{"compound": "C", "space_group": "Fd-3m", "system": "Mg on C's site, net spin 3 μB at charge +1 and 2 μB at charge 0", "method": "HISS", "remark": "such barriers missed their lab check, and real ones can be far lower", "Marcus capture barrier (hole capture at charge 0) [eV]": 2.36}
{"compound": "2H-AlN", "system": "native N interstitial, μ_tot(q = 0) = 1 μB, μ_tot(q = -1) = 0 μB", "method": "DD-r2SCAN", "remark": "other motions may carry the capture; such barriers missed their lab check, and real ones can be far lower", "Marcus capture barrier (electron capture at charge 0) [eV]": 0.78}
{"compound": "β-Si3N4", "space_group": "P63/m", "system": "complex of a vacancy on the Si sublattice and H at an interstitial site, net magnetization 0 μB (q = +1), 1 μB (q = 0), metastable geometry for q = 0", "method": "DD-r2SCAN", "remark": "the same atoms are lower as another defect; other motions may carry the capture; such barriers missed their lab check, and real ones can be far lower", "Marcus capture barrier (electron capture at charge +1) [eV]": 2.08}
{"compound": "zircon-type HfSiO4", "system": "Si on the Hf site, μ_tot(q = 0) = 0 μB, μ_tot(q = -1) = 1 μB", "method": "HISS", "remark": "such barriers missed their lab check, and real ones can be far lower", "Marcus capture barrier (electron capture at charge 0) [eV]": 0.00}
{"compound": "cubic Y2O3", "space_group": "Ia-3", "system": "interstitial O, net spin 0 μB at charge +2 and 1 μB at charge +1", "method": "HISS", "remark": "other motions may carry the capture; the carrier changes its orbital on the way; one vibration describes it poorly; from an extrapolated curve; such barriers missed their lab check, and real ones can be far lower", "Marcus capture barrier (electron capture at charge +2) [eV]": 0.18}
{"compound": "4H-SiC", "space_group": "P63mc", "system": "complex of substitutional Cl on the C site and H at an interstitial site, C_k site, net magnetic moment 0 μB when the charge is +2 and 1 μB when it is +1", "method": "HSE06", "remark": "other motions may carry the capture; the carrier moves to other atoms on the way, and a lower barrier may exist; such barriers missed their lab check, and real ones can be far lower", "Marcus capture barrier (electron capture at charge +2) [eV]": 0.06}
{"compound": "tetragonal rutile SnO2", "system": "substitutional Sc on the Sn site, μ_tot(q = 0) = 1 μB, μ_tot(q = -1) = 0 μB", "method": "r²SCAN", "remark": "depends on the cell's size; such barriers missed their lab check, and real ones can be far lower", "Marcus capture barrier (electron capture at charge 0) [eV]": 1.60, "classical capture barrier from the configuration-coordinate curves (hole capture at charge -1) [eV]": 0.03, "Marcus capture barrier (hole capture at charge -1) [eV]": 0.03}
{"compound": "bixbyite In2O3", "space_group": "Ia-3", "system": "substitutional Na on the In site, In site, CN = 6 (O), d_avg = 2.19 Å, M = 1 μB (q = +1), 0 μB (q = 0)", "method": "DD-r2SCAN", "remark": "the same atoms are lower as another defect; the carrier changes its orbital on the way; the host also self-traps holes; such barriers missed their lab check, and real ones can be far lower", "Marcus capture barrier (hole capture at charge 0) [eV]": 0.00}
{"compound": "monoclinic ZrO2", "space_group": "P21/c", "system": "substitutional Sr on the Zr site, net magnetization 0 μB (q = 0), 1 μB (q = -1), metastable geometry for q = -1", "method": "HISS", "remark": "one charge is never the lowest (negative U); the carrier changes its orbital on the way; one vibration describes it poorly; the host also self-traps holes; from an extrapolated curve; such barriers missed their lab check, and real ones can be far lower", "Marcus capture barrier (hole capture at charge -1) [eV]": 0.17}
{"compound": "InGaZnO4", "space_group": "P2/m", "system": "Hf on In's site next to W on In's site, with its cations ordered, on the In site with 6 O neighbours at a mean 2.19 Å and the In site with 6 O neighbours at a mean 2.19 Å, net spin 1 μB at charge +3 and 2 μB at charge +2, in a metastable form at charge +2", "method": "DD-r2SCAN", "remark": "the pair isn't bound at some charges; such barriers missed their lab check, and real ones can be far lower", "Marcus capture barrier (electron capture at charge +3) [eV]": 0.00, "Marcus capture barrier (hole capture at charge +2) [eV]": 0.86}
{"compound": "hafnium zirconium oxide (HfZrO4)", "space_group": "Pc", "system": "substitutional N on the O site, on the O site with 2 Hf + 2 Zr neighbours at a mean 2.19 Å, and after electron capture on the O site with 2 Hf + 2 Zr neighbours at a mean 2.19 Å, net spin 0 μB at charge +5 and 1 μB at charge +4, metastable at charge +4", "method": "DD-r2SCAN", "remark": "it has rearranged away from the named sites; one charge is never the lowest (negative U); an unsure charge correction; the carrier changes its orbital on the way; a lower structure may be missing; such barriers missed their lab check, and real ones can be far lower", "Marcus capture barrier (electron capture at charge +5) [eV]": 0.11}
{"compound": "zinc-blende ZnS", "system": "substitutional Ge on the Zn site, μ_tot(q = +1) = 1 μB, μ_tot(q = 0) = 0 μB", "method": "DD-r2SCAN", "remark": "such barriers missed their lab check, and real ones can be far lower", "Marcus capture barrier (electron capture at charge +1) [eV]": 0.68, "classical capture barrier from the configuration-coordinate curves (hole capture at charge 0) [eV]": 1.11, "Marcus capture barrier (hole capture at charge 0) [eV]": 0.64}